compound  space group  theory  result
barium hexafluorostannate  R-3  BSE on r2SCAN  F K-edge linear dichroism 0.69 Mb; BSE core-exciton binding energy of the first F K-edge peak 3.1 eV
Mg3MnRh4 (102) surface  Pmmm  r2SCAN meta-GGA  surface energy per unit area 2.0 J/m^2